DFT results

At the Boltzmann equation in r2SCAN level, alpha-Al2O3 (temperature: 900) shows a mean lattice thermal conductivity at 900 K by the Boltzmann equation in r2SCAN of 10.41 W/(m K), a lattice thermal conductivity in its worst direction at 900 K by the Boltzmann equation in r2SCAN of 10.21 W/(m K), a ratio of the best direction's lattice thermal conductivity to the worst's at 900 K by the Boltzmann equation in r2SCAN of 1.06, a mean width of the phonons, as a share of their frequency, at 900 K by the Boltzmann equation in r2SCAN of 2.87 % and a share of the lattice thermal conductivity that is tunnelling between modes at 900 K by the Boltzmann equation in r2SCAN of 13.23 %.